According to PBEsol + spin-orbit coupling, W3Mo in Immm has an energy below which phonons contribute half of the electrical resistivity at 77 K of 19 meV. According to r²SCAN, NaLa₂(CO₃)₃F in P6̄m2 has a square root of the c-axis mean-square displacement (MSD) of Na at 298 K of 0.100 Å, an rms displacement of Na perpendicular to c at 298 K of 0.131 Å, a square root of the c-axis mean-square displacement (MSD) of La at 298 K of 0.074 Å, an rms displacement of La perpendicular to c at 298 K of 0.075 Å, a square root of the c-axis mean-square displacement (MSD) of C at 298 K of 0.091 Å and an rms displacement of C perpendicular to c at 298 K of 0.081 Å. According to HSE, TaI₂Cl₂ in Immm has a high-frequency dielectric constant ε∞ of 5.00, a RI of 2.23, a birefringence Δn of 0.505, a sub-bandgap reflectance of 0.146 and a high-frequency polarizability α∞ of 20.5 Å³ per formula unit. According to r²SCAN and PBEsol+U, Zn₄MnSe₅ in Cm has a position of the strongest infrared absorption band of 200 1/cm, an infrared intensity IIR of the strongest IR-active phonon of 304 km/mol, a combined IR intensity of all vibrational modes of 1707 km/mol and a wavenumber of the highest-lying longitudinal polar phonon of 249 1/cm. At the r²SCAN level, Bi3TiNbO9 in P21 shows a one-dimensional rms displacement of Bi atoms at 298 K of 0.100 Å, a one-dimensional rms displacement of Ti atoms at 298 K of 0.073 Å, a one-dimensional rms displacement of Nb atoms at 298 K of 0.071 Å and a one-dimensional rms displacement of O atoms at 298 K of 0.097 Å. According to r²SCAN + spin-orbit coupling, holes in SrHfV2O8 in C2/m has a thermoelectric power (TEP) at room temperature with doping of 1e+18 per cubic centimetre of 637 uV/K, a thermoelectric power (TEP) at room temperature with doping of 1e+19 per cubic centimetre of 439 uV/K, a thermoelectric power (TEP) at room temperature with doping of 1e+20 per cubic centimetre of 246 uV/K and a thermoelectric power (TEP) at room temperature with doping of 1e+21 per cubic centimetre of 95 uV/K. At the HSE06 + spin-orbit coupling level, BiScSe₃ in P2₁/m shows an intrinsic thermopower at 600 K of 18 uV/K and an intrinsic thermopower at 900 K of 27 uV/K. According to r²SCAN, KCa4(BO3)3 in Ama2 (remark: signs depend on the cell's orientation) has an e15 coefficient of -0.30 C m⁻², an e24 coefficient of -0.11 C m⁻², an e31 coefficient of -0.13 C m⁻², an e32 coefficient of -0.03 C m⁻² and an e33 coefficient of -0.01 C m⁻².